Simulation summary

At the DFT (LDA) level, SrMg$_4$S$_2$O$_3$ [#8] (remark: doubtful: it includes the strain energy of another functional's geometry) shows a ΔH$_{mix}$ relative to SrMg$_4$S$_5$ (C2/m) and SrMg$_4$O$_5$ (C2/m) of 119.0 meV atom⁻¹.